DFT results

CuAl2 (I4/mcm), Cl-O pair (Cl off-centre on a vacant Al site and interstitial O), θ phase structure, 96-site supercell by r2SCAN meta-GGA → Cl-O distance (in the most stable configuration found) 2.93 Å